First-principles data

LAK with a full core hole on r2SCAN geometries run on amorphous In-Ga-Zn oxide (In:Ga:Zn = 1:3:2), O atom (neighbours Ga at 1.87 Å (which has 4 O), Ga at 1.87 Å (4 O), Ga at 1.88 Å (4 O)), defect-free, quenched sample 4, 1 eV broadening, energy scale calibrated to ZnO's measured peak (remark: such values missed their lab check; a learned potential made the glass) finished: onset of the O K-edge absorption (where the cross-section reaches 0.25 Mb) = 533.15 eV, centroid of the O K-edge absorption (over 528 to 548 eV) = 538.79 eV, peak energy of the O K-edge absorption (1st of 2 peaks) = 535.8 eV, peak energy of the O K-edge absorption (2nd of 2 peaks) = 537.9 eV
scalar-relativistic LDA run on an isolated pair of neutral Fe and In atoms, lowest electronic state found, relative to the separate atoms (remark: not checked against measurements) finished: interaction energy (1.3 Å apart) = 38.74 eV, interaction energy (1.4 Å apart) = 24.53 eV, interaction energy (1.5 Å apart) = 15.31 eV, interaction energy (1.6 Å apart) = 9.032 eV, interaction energy (1.8 Å apart) = 2.167 eV, interaction energy (2 Å apart) = -0.713 eV
DFT (PBEsol) run on a 6-atom Ir cluster on Cu(100), lowest form found, unreacted with the surface (remark: the same calculation in r2SCAN+rVV10 missed its lab check; a larger cell may hold a lower, longer shape; rests on an intact structure that is metastable against reacting with the surface) finished: energy to split into adsorbed clusters of 3 and 3 atoms = 2.56 eV
PBEsol + transition-state theory with r2SCAN vibrations run on PdSi (palladium monosilicide) in Pnma, Pd–vacancy pair on the Si sublattice (remark: the same calculation in r2SCAN missed its lab check on diffusion in compounds) finished: log10 of the defect's own diffusion coefficient in cm²/s at 300 °C (along b) = -7.9
ωB97M-V/SMD//B3LYP-D4 run on hydrolysis of the Ga–As bond in the GaAs cluster model Ga(OH)2(H2O)-AsH2 by H2O in aqueous solution, pure-water hydrolysis, 3 explicit water molecules added (remark: this method missed its lab check; rough, as its top isn't a saddle; the metal has fewer neighbors than in many solids, so may react far more easily than its film; the metal may hold too few waters; ωB97M-V's barriers on metals are below measured ones) finished: gas-phase electronic part of the Gibbs energy barrier at 25 °C = 34.2 kJ/mol, continuum solvation part of the Gibbs energy barrier at 25 °C = 21.7 kJ/mol, zero-point part of the Gibbs energy barrier at 25 °C = -5.0 kJ/mol, thermal enthalpy part of the Gibbs energy barrier at 25 °C = 1.9 kJ/mol, entropic (-TΔS) part of the Gibbs energy barrier at 25 °C = 37.1 kJ/mol
r2SCAN-D4//ωB97X-D3(BJ) run on gas-phase dissociative ionization e⁻ + SiMe2(NH2)2 → SiMe(NH2)2 + CH3⁺ + 2 e⁻ (remark: not checked against measurements) finished: thermochemical threshold energy at 0 K = 13.78 eV
optB88-vdW//rev-vdW-DF2 run on MoO2(C2H5)Br on Mo(110) (remark: the same calculation in rev-vdW-DF2 missed its lab check) finished: formation energy (against Mo(s), HBr(g), CH4(g), H2O(g) and H2(g)) = -3.48 eV
ωB97M-V//ωB97X-D3(BJ) run on the gas-phase dissociative ionization e⁻ + Ru(CO)4(NH3) → Ru(CO)3(NH3)⁺ + CO + 2 e⁻ (remark: not checked against measurements; far from the other functionals) finished: thermochemical threshold energy at 0 K = 7.58 eV